{"formula": "monoclinic LaAlMo2O6", "sg": "C2/m", "xc": "r²SCAN", "mass density [g/cm^3]": 5.75, "crystal binding energy relative to isolated atoms [eV atom⁻¹]": 6.20}
{"formula": "triclinic Na4CuMn5O10", "sg": "P-1", "xc": "r²SCAN+U", "mass density [g/cm^3]": 4.59, "energy above the convex hull of competing phases [meV per atom]": 45}
{"formula": "Hf4TaNb3O18", "sg": "P1", "xc": "r²SCAN+rVV10", "mass density [g/cm^3]": 9.15, "energy above the convex hull of competing phases [meV per atom]": -8}
{"formula": "tetragonal Cs3MgBr4Cl", "sg": "I4/mcm", "xc": "r²SCAN", "mass density [g/cm^3]": 3.65, "energy above the convex hull of competing phases [meV per atom]": 26, "crystal binding energy relative to isolated atoms [eV atom⁻¹]": 3.16}
{"formula": "2H-tungsten(IV) selenide", "experimental value": "density = 9.35 g/cm³ (2H)", "xc": "r²SCAN+D4", "mass density [g/cm^3]": 9.09, "energy above the convex hull of competing phases [meV per atom]": -617}
{"formula": "rhombohedral Pd2Sn4Sb3", "sg": "R-3m", "case": "no spin", "xc": "r²SCAN", "mass density [g/cm^3]": 7.66, "crystal binding energy relative to isolated atoms [eV atom⁻¹]": 3.38, "density of states at the Fermi level [per eV per atom]": 0.451}
{"formula": "monoclinic KCaMnO4", "sg": "Cm", "xc": "r²SCAN+U", "mass density [g/cm^3]": 3.10, "energy above the convex hull of competing phases [meV per atom]": 79}
{"formula": "orthorhombic Rb2FeVO5", "sg": "P2_12_12_1", "xc": "r²SCAN", "mass density [g/cm^3]": 3.45, "energy above the convex hull of competing phases [meV per atom]": 19, "crystal binding energy relative to isolated atoms [eV atom⁻¹]": 5.01}
{"formula": "tetragonal Na2PtH2", "sg": "I4/mmm", "xc": "r²SCAN", "mass density [g/cm^3]": 5.69, "energy above the convex hull of competing phases [meV per atom]": 1, "crystal binding energy relative to isolated atoms [eV atom⁻¹]": 2.88, "density of states at the Fermi level [per eV per atom]": 0.05}
{"formula": "monoclinic strontium metaphosphate", "sg": "Cc", "experimental value": "SrP2O6 (amorphous): density = 3.2 g/cm³", "xc": "r²SCAN", "mass density [g/cm^3]": 3.22, "energy above the convex hull of competing phases [meV per atom]": 72, "crystal binding energy relative to isolated atoms [eV atom⁻¹]": 5.51}
{"formula": "monoclinic Ti5NbO12", "sg": "C2/m", "xc": "r²SCAN", "mass density [g/cm^3]": 4.53, "energy above the convex hull of competing phases [meV per atom]": 12, "crystal binding energy relative to isolated atoms [eV atom⁻¹]": 6.78, "density of states at the Fermi level [per eV per atom]": 0.37}
{"formula": "monoclinic Na3Sc3Zr2Se10", "sg": "C2/m", "xc": "r²SCAN+rVV10", "mass density [g/cm^3]": 4.37, "energy above the convex hull of competing phases [meV per atom]": 26, "crystal binding energy relative to isolated atoms [eV atom⁻¹]": 4.79}
{"formula": "Li2Mn3F12", "sg": "P-1", "xc": "r²SCAN+U", "mass density [g/cm^3]": 3.34, "energy above the convex hull of competing phases [meV per atom]": 47}
{"formula": "rhombohedral Bi2F9", "sg": "R-3", "xc": "r²SCAN+rVV10", "mass density [g/cm^3]": 3.58, "energy above the convex hull of competing phases [meV per atom]": 67, "crystal binding energy relative to isolated atoms [eV atom⁻¹]": 3.23}
{"formula": "cubic ZrNbAl4", "sg": "F-43m", "xc": "r²SCAN", "mass density [g/cm^3]": 4.86, "energy above the convex hull of competing phases [meV per atom]": 55, "crystal binding energy relative to isolated atoms [eV atom⁻¹]": 4.89, "density of states at the Fermi level [per eV per atom]": 0.34}
{"formula": "CuCd2O2Cl2", "sg": "I4/mmm", "xc": "r²SCAN+rVV10", "mass density [g/cm^3]": 6.22, "energy above the convex hull of competing phases [meV per atom]": 152, "crystal binding energy relative to isolated atoms [eV atom⁻¹]": 3.22}
{"formula": "triclinic KHg", "sg": "P-1", "experimental value": "density = 5.41 g/cm³ (KHg type, triclinic, X-ray density, calculated from measured cell)", "xc": "r²SCAN", "mass density [g/cm^3]": 5.32, "crystal binding energy relative to isolated atoms [eV atom⁻¹]": 0.92, "density of states at the Fermi level [per eV per atom]": 0.365}
{"formula": "SrI2", "sg": "P42/m", "experimental value": "SrI2 (Pbca): density = 4.437 g/cm³, cohesive energy = 224.2 kcal/mol", "xc": "r²SCAN+rVV10", "mass density [g/cm^3]": 2.83, "crystal binding energy relative to isolated atoms [eV atom⁻¹]": 3.50}
{"formula": "hexagonal HgThF6", "sg": "P-6m2", "xc": "r²SCAN", "mass density [g/cm^3]": 8.65, "energy above the convex hull of competing phases [meV per atom]": 76, "crystal binding energy relative to isolated atoms [eV atom⁻¹]": 4.76}
{"formula": "NiCoO(PO4)", "sg": "Imma", "xc": "r²SCAN", "mass density [g/cm^3]": 4.63, "energy above the convex hull of competing phases [meV per atom]": 28, "crystal binding energy relative to isolated atoms [eV atom⁻¹]": 5.12}
{"formula": "monoclinic ZrSiP2N6", "sg": "C2/c", "xc": "r²SCAN", "mass density [g/cm^3]": 4.66, "energy above the convex hull of competing phases [meV per atom]": -11, "crystal binding energy relative to isolated atoms [eV atom⁻¹]": 5.61}
{"formula": "two-layer pseudowollastonite (monocalcium silicate)", "experimental value": "density = 2.905 g/cm³ (α, pseudowollastonite)", "xc": "r²SCAN", "mass density [g/cm^3]": 2.92, "energy above the convex hull of competing phases [meV per atom]": 17, "crystal binding energy relative to isolated atoms [eV atom⁻¹]": 6.31}
{"formula": "NaMnGe2O6", "sg": "C2/c", "xc": "r²SCAN+U+rVV10", "mass density [g/cm^3]": 4.64}
{"formula": "rhombohedral Be4Cr3N7", "sg": "R3", "xc": "r²SCAN", "mass density [g/cm^3]": 3.88, "energy above the convex hull of competing phases [meV per atom]": 203, "crystal binding energy relative to isolated atoms [eV atom⁻¹]": 4.98, "density of states at the Fermi level [per eV per atom]": 0.40}
{"formula": "half-Heusler NbFeBi", "xc": "r²SCAN", "mass density [g/cm^3]": 10.75, "energy above the convex hull of competing phases [meV per atom]": 197, "crystal binding energy relative to isolated atoms [eV atom⁻¹]": 4.30}
{"formula": "orthorhombic tin(II) sulfide", "sg": "Cmmm", "experimental value": "SnS (Pnma): density = 5.08 g/cm³ (288 to 298 K), cohesive energy = 682 kJ/mol (heats of formation)", "xc": "PBE", "mass density [g/cm^3]": 5.45, "crystal binding energy relative to isolated atoms [eV atom⁻¹]": 3.26, "density of states at the Fermi level [per eV per atom]": 0.35}
{"formula": "trigonal CuScS2", "sg": "P3m1", "xc": "PBE", "mass density [g/cm^3]": 3.90, "energy above the convex hull of competing phases [meV per atom]": -28, "crystal binding energy relative to isolated atoms [eV atom⁻¹]": 4.74}
{"formula": "orthorhombic indium oxide bromide", "sg": "Pmmn", "xc": "PBE", "mass density [g/cm^3]": 4.73, "energy above the convex hull of competing phases [meV per atom]": -9, "crystal binding energy relative to isolated atoms [eV atom⁻¹]": 3.52}
{"formula": "tetragonal Tl2PbGeTe4", "sg": "I-42m", "xc": "r²SCAN+rVV10", "mass density [g/cm^3]": 7.52, "energy above the convex hull of competing phases [meV per atom]": 30, "crystal binding energy relative to isolated atoms [eV atom⁻¹]": 3.01}
{"formula": "LiNiPd2", "sg": "Cmmm", "xc": "r²SCAN", "mass density [g/cm^3]": 8.95, "crystal binding energy relative to isolated atoms [eV atom⁻¹]": 3.82, "density of states at the Fermi level [per eV per atom]": 0.65}
{"formula": "monoclinic Bi2Si2O7", "sg": "P2_1/m", "xc": "r²SCAN", "mass density [g/cm^3]": 6.34, "energy above the convex hull of competing phases [meV per atom]": 49, "crystal binding energy relative to isolated atoms [eV atom⁻¹]": 5.32}
{"formula": "tetragonal Mn4AsBr5", "sg": "I4_1/a", "xc": "r²SCAN+U+rVV10", "mass density [g/cm^3]": 3.94, "energy above the convex hull of competing phases [meV per atom]": 57}